An O atom (bonded to 3 Ga at 1.84 to 1.89 Å) in non-crystalline Ga-Zn oxide of metal composition Ga:Zn = 5:1 (pristine structure from quench run 2) was studied in DFT-r2SCAN (remark: such values missed their lab check; a learned potential made the glass), where its quadrupole coupling C_Q of ¹⁷O equals 6.41 MHz and its field-gradient asymmetry η equals 0.12. Within DFT-PBEsol, orthorhombic Lu3Ru2Ge3 (space group Cmcm) (r2SCAN-relaxed structure, a < b < c) is found to have a ballistic conductance per area (across the (111) plane) of 0.288 ×10¹⁵ S/m².